Calculated properties

V$_{2}$CrRh$_{9}$ (P4/mmm, No. 123) by MACE-MPA-0 (machine-learned potential) → E$_{f}$ -0.30 eV per atom
In$_{3}$SnBi (P2$_{1}$/m, No. 11) by HSE (remark: doubtful) → DOS within ~0.2 eV of E$_{F}$ 0.239 states/eV per atom
ordered Mg$_{0.25}$Hg$_{0.5}$Zn$_{0.25}$Se (Aem2, No. 39) by GGA-PBEsol (remark: doubtful) → hole effective mass (harmonic mean over directions) 0.122 m0
Mn4SSe2Te (Pmm2), at 2 GPa by r²SCAN → DOS within ~0.2 eV of E$_{F}$ 0.224 states/eV per atom, degree of spin polarisation around E$_{F}$ -66.33 %, maximum atom-resolved spin moment 4.436 Bohr magnetons
LuNbSe$_{4}$ (C2/c, No. 15), +1% biaxial strain in the (001) plane by GGA-PBEsol → DOS within ~0.4 eV of E$_{F}$ 0.177 states/eV per atom, strain energy per atom 1.245 meV atom⁻¹, average of the two in-plane principal stresses (tension taken as positive) 0.905 GPa
9R-BaSiO$_{3}$, +0.75% biaxial strain in the (0001) plane by rigid-ion Morse (force field) → volume per atom 12.5 A^3/atom
Kr (Fm$\bar{3}$m, No. 225), at 3 GPa by rVV10 → volume per atom 33.2 A^3/atom
ordered ZrS$_{0.5}$Se$_{1.25}$Te$_{0.25}$ (P3m1, No. 156), -1.5% biaxial strain in the (0001) plane by rev-vdW-DF2 → volume per atom 24.4 A^3/atom